First-principles data

1. In2BiSbSe4 [P2/m, No. 10], (001) in-plane biaxial strain of -0.8%: PET-OMAD-S (machine-learned potential) strain-induced change in total energy 0.374 meV atom⁻¹, average of the two in-plane principal stresses (tension taken as positive) -0.314 GPa
2. cesium hexafluorobromate (CsBrF6) [R-3m, No. 166], ε_biax = +2.25% in the (11-20) plane, all other strains zero: r2SCAN+D4 strain-induced change in total energy 1.687 meV atom⁻¹, average of the two in-plane principal stresses (tension taken as positive) 0.604 GPa
3. ordered PbS0.6Se0.4 [R-3m, No. 166], -1.5% strain applied along the [0001] axis: r2SCAN+rVV10 strain-induced change in total energy 0.980 meV atom⁻¹, applied uniaxial stress (σ > 0 for tension) -0.751 GPa
4. ordered Al1.5Ga0.5SbBi [Fmm2, No. 42], -1% strain applied along the [010] axis: DFT-PBEsol strain-induced change in total energy 0.678 meV atom⁻¹, applied uniaxial stress (σ > 0 for tension) -0.717 GPa
5. cadmium selenide (CdSe) [R3m, No. 160], -2% strain applied along the [1-100] axis: DFT-PBEsol strain-induced change in total energy 1.487 meV atom⁻¹, applied uniaxial stress (σ > 0 for tension) -0.825 GPa
6. 2H-tungsten disulfide, shear strain of +2.25% between the [0001] and [1-100] directions: GFN1-xTB (tight binding) (remark: doubtful: it relaxed to a cell whose proportions differ from the given one's by over 8%) strain-induced change in total energy 0.329 meV atom⁻¹, tangential stress 0.264 GPa
7. NbRuIrCo [Pmmm, No. 47], (001) in-plane biaxial strain of +0.8%: MACE-MPA-0 (machine-learned potential) strain-induced change in total energy 2.341 meV atom⁻¹, average of the two in-plane principal stresses (tension taken as positive) 3.264 GPa
8. red lead (Pb3O4) [Pbam, No. 55], (100) in-plane biaxial strain of +1.5%: DFT-PBEsol strain-induced change in total energy 3.176 meV atom⁻¹, average of the two in-plane principal stresses (tension taken as positive) 1.977 GPa